W5HfN6 in P-6m2 by r2SCAN => volume 10.4 Å³/atom
PtCo2Ru2Si10 in R3m by SCAN => density of states within about 0.4 eV of the Fermi level 0.333 states/eV per atom
WTaN2 in Pmm2 by r2SCAN => volume 10.5 Å³/atom
ScSbSeSTe, 2D slab, in-plane strain: +2%, biaxial by LDA (remark: doubtful) => ionization energy 6.39 eV
α-Zr in P6_3/mmc, (0001) in-plane biaxial strain of -2.4% by r2SCAN => density of states within about 0.2 eV of the Fermi level 0.868 states/eV per atom, mean Fermi velocity 3.670 10⁵ m/s, mean in-plane stress, positive in tension -4.124 GPa
Au2In in P63/mmc, at 5 GPa by r2SCAN => lattice constant a 4.725 Å, lattice constant c 5.700 Å, density 15.33 g/cm³, mean distance to the nearest neighbour 2.769 Å, shortest distance from In to its first shell of neighbours 2.728 Å, longest distance from In to its first shell of neighbours 3.078 Å
Nb6InSn in Pm-3 by PBEsol => volume 18.2 Å³/atom
ReSSe in P-6m2 by PBE+D3(BJ) => elastic constant C33 72.28 GPa, elastic constant C44 25.63 GPa